First-principles data

| formula | case | theory | remark | result |
|---|---|---|---|---|
| β-phase ZrF4(100) with a single added ZrF4 unit | added Zr atom (originally bonded to 6 F) carrying 2 CH3CN, 1.54 nm² cell | r2SCAN+rVV10 | - | Bader charge of the Zr atom 2.87 e; total Bader charge of the ligands 0.21 e; outward shift of the Zr atom 0.04 angstrom; smallest bond length linking the zirconium atom to the surface 2.04 angstrom; residual coordination number of the Zr atom to the surface 4 |
| B4 zinc oxide | Ag–Mg complex (Ag_Zn–Mg_Zn), charge 0, spin 1/2, about C1 symmetry, nucleus: Ag with 4 O at 2.08 to 2.29 Å, part of the defect and with the most spin | HSE | transition-metal guests' couplings missed their lab check; the orbital term is left out, and may be large | isotropic ¹⁰⁷Ag hf constant 59.0 MHz; silver-107 anisotropic hyperfine interaction parameter b (with A∥ = a + 2b) -26.3 MHz |
| antimonselite (antimony triselenide) | K incorporated on the Sb sublattice (K_Sb), on the 4c site with 6 Se neighbours at a mean 2.95 Å | HSE | - | charge-state transition level (0/2-) referenced to the VBM 0.45 eV; charge-state transition level (0/2-) under the CBM 0.99 eV |
| single Pb atom on free-standing monolayer 1H-MoSe2 with a single Mo vacancy | - | RPBE on r2SCAN+rVV10 geometries | the same calculation in r2SCAN+rVV10 missed its lab check | E_ads at the most favorable site, referenced to the isolated atom, positive for binding 2.60 eV; saddle-point energy for permeation relative to the free atom -1.46 eV; energy at the most stable site relative to an adatom on the pristine sheet -2.05 eV; relative energy of the pass-through transition state (zero: adatom on pristine sheet) -0.91 eV |
| reaction AlH(CH3)2* → AlH(CH3)* + CH3* on Al/Sc-terminated Al3Sc(111) precovered with 2.5 Me-amd per nm² | 2.03 nm² cell, Me-amd: N,N'-dimethylacetamidinate | harmonic transition-state theory on optB88-vdW//rev-vdW-DF2 | the same calculation in rev-vdW-DF2 missed its lab check on clean surfaces' barriers; the barrier may be too high, as the path starts above the reactants' lowest state; the surface itself rearranges; the layer rearranges into a higher form than its reference, and a lower one may exist | 200 °C forward rate constant, log10(k/s⁻¹) 4.2; 300 °C forward rate constant, log10(k/s⁻¹) 5.5; 400 °C forward rate constant, log10(k/s⁻¹) 6.5; log10 of the reverse rate coefficient in s⁻¹ per surface site at 300 °C, for unit coverages of the reacting species 7.1; log10(reaction probability per collision from the gas) at 300 °C, site blocking by the layer ignored 0.0 |
| the reactant complex of the gas-phase protolysis Ti(CH3O)2Br2 + CH3OH → Ti(CH3O)3Br + HBr | singlet | PW6B95-D3(BJ)//ωB97X-D3(BJ) | not checked against measurements | relative enthalpy at 298 K (vs. separated reactants) -49.1 kJ mol⁻¹ |
| AlN(0001) with 0.75 F per top-layer Al atom | P atom (bonded to 3 H, and to Al of the surface) of intact adsorbed PH3, coverage 1.00 per nm² | HSE06 ΔSCF on r2SCAN+rVV10 geometries | its lab check passed, but had no case like this; the slab has an unscreened polarization field; the slab's own field lowers the top's lines by roughly 0.55 eV against the substrate's; a bond of the surface opens | P 2p3/2 core-level binding energy (CLBE, from the surface's pre-adsorption vacuum level, aligned to one measured peak) 137.29 eV |
| amorphous gallium-zinc oxide (2:1 Ga:Zn) | Ga atom (bonded to 4 O; 3.70 Å from the defect) at an O vacancy holding one H (charge -1; as H on metal; the missing O was bonded to 3 Ga; nearest metals Ga at 1.5 Å, Ga at 1.7 Å, Ga at 2.1 Å, Zn at 3.6 Å and Ga at 3.6 Å) | HSE06 on r2SCAN geometries | such values missed their lab check; a learned potential made the glass; metals trap two of the electrons | ⁷¹Ga C_Q -23.4 MHz |